Calculated properties

We ran r²SCAN on interstitial Fe (Fe_{i}) in cubic W (space group No. 223) (remark: not checked against measurements) and found that its heat of solution of Fe from bulk iron is 5.31 eV.
When a self-supporting film (orientation (0001), thickness 1.39 nm) of hexagonal Ti (space group No. 194) (6-layer slab at 300 K, current in the [11-20] direction) is calculated with RPBE on rescaled r2SCAN geometries (remark: not checked against measurements; functionals differ widely on its moments), the ballistic conductance per unit width G/W is 11.4 G₀/nm, the ballistic conductance normalised to cross-sectional area is 0.629 ×10¹⁵ S/m², the conductance per unit cross section relative to bulk in the ballistic limit is 1.01, the conductivity relative to bulk at the same constant relaxation time is 0.830 and the majority-spin ballistic conductance fraction G_maj/(G_maj + G_min) is 51 %.
When an O atom (bonded to 1 In and 3 Zn at 1.93 to 2.15 Å) in indium zinc oxide (amorphous, 2 In per 1 Zn) (pristine, quenched model 3) is calculated with HSE06 on r2SCAN geometries (remark: such values missed their lab check; a learned potential made the glass), the C_Q(¹⁷O) is -1.56 MHz.
We ran r²SCAN on an O atom (neighbours Ga at 1.77 Å (which has 3 O), Ga at 1.93 Å (5 O), Ga at 2.08 Å (5 O); 2.64 Å from the defect) at an O vacancy (charge +1; the missing O was bonded to 2 Ga and 1 Zn; nearest metals Ga at 1.7 Å, Ga at 1.7 Å, Zn at 2.1 Å, Zn at 3.6 Å and Zn at 3.8 Å) in gallium zinc oxide (amorphous, 2 Ga per 1 Zn) (remark: not checked against measurements; a learned potential made the glass; this form is never the stable one in HSE06) and found that its ¹⁷O isotropic hyperfine coupling constant is -20.2 MHz, its ¹⁷O hyperfine principal value (smallest in magnitude) is -6.0 MHz, its ¹⁷O HFC tensor principal value of intermediate magnitude is -6.7 MHz and its ¹⁷O HFC tensor principal value of greatest magnitude is -47.8 MHz.
When oxygen vacancy near the GeO2/Ge(110) interface (layer: amorphous GeO2, distance from interface 1: 3.3 Å, bonded atoms: 2 Ge) is calculated with r²SCAN (remark: one site in one model; shallow levels aren't counted), the most stable charge state over the full Ge bandgap is 0.00 e.
When Y on Hf's site next to interstitial H in HfZrO4 (space group Pc) (polar orthorhombic phase, Hf and Zr in alternate (001) planes, charge +1, spin 1/2, about C1 symmetry, nucleus: Y with 8 O at 2.14 to 3.06 Å and 1 H at 2.74 Å, part of the defect, 2.38 Å from the atom with the most spin) is calculated with DD-PBE0 on HSE06 geometries (remark: the isotropic part lacks core polarization), the ⁸⁹Y Fermi contact coupling a_iso is 0.85 MHz and the ⁸⁹Y uniaxial hyperfine constant (A∥ − a_iso)/2 is -0.59 MHz.
We ran HSE06 on a F–F defect pair (F_{i}–F_{i}) in Ge (at the measured lattice, charge 0, C2h symmetry, local vibrational mode: the 2nd highest of 4, shared by the defect's F and F) (remark: the cell may be too small) and found that its harmonic mode frequency ω (64-site supercell, Brillouin zone sampled at one point) is 391 cm-1.
We ran r2SCAN+rVV10 on an intact Al–O bond close to the Al2O3/GaN(0001) interface (1.1 Å into the amorphous Al2O3 from interface 2, the N face, (000-1), of GaN against Al2O3, total charge 0, reaction: among the atoms of Al-O + HF, a step that breaks Al-O and O-H and forms Al-O and O-H) (remark: one path at one site in one model; a more direct path may be much lower; more than one step, with one saddle converged; not checked against measurements) and found that its transition-state energy, E_TS, with the bare neutral site and HF in the gas phase as the energy zero is 2.04 eV.